First-principles data

formula & space group & case & theory & shortest Sb–F separation, defect charge +2 [Å] & Δr(Sb) from the lattice site, q = +2 [Å] & shortest Sb–F separation, defect charge 0 [Å] & Δr(Sb) from the lattice site, q = 0 [Å] & shortest Sb–F separation, defect charge -2 [Å] & Δr(Sb) from the lattice site, q = -2 [Å] \\
\hline
alpha-AlF3 & R-3c & Sb at the Al position (SbAl) & r2SCAN & 1.89 & 0.00 & 2.11 & 0.14 & 2.03 & 0.89 \\